Simulation summary

PBEsol on HSE06 geometries run on monoclinic HfO₂ (space group P2₁/c), O vacancy defect adjacent to a Ba-for-Hf substitution (v_O–Ba_Hf), charge -1, spin 1/2, on the O site with 3 Hf at a mean 2.08 Å, about C1 symmetry, nucleus: O with 4 Hf at 2.14 to 2.29 Å, 2.14 Å from the atom with the most spin finished: isotropic ¹⁷O hyperfine coupling a = -25.3 MHz, axial ¹⁷O hyperfine coupling b (A∥ = a + 2b) = -2.16 MHz, quadrupole coupling eQVzz/h of ¹⁷O = -0.90 MHz, net spin on the atom (in its Voronoi cell) = 0.020 electrons
r2SCAN on HSE06 geometries run on α-Al₂O₃, Mo-for-Al substitution (Mo_Al), charge 0, spin 3/2, about C3 symmetry, nucleus: O with 3 Al at 1.84 to 2.02 Å and 1 Mo at 2.08 Å, 2.08 Å from the atom with the most spin, mean of 3 alike (remark: in a test radical the isotropic part was over 25% off the all-electron value) finished: isotropic ¹⁷O hyperfine coupling a = -3.06 MHz, axial ¹⁷O hyperfine coupling b (A∥ = a + 2b) = 1.42 MHz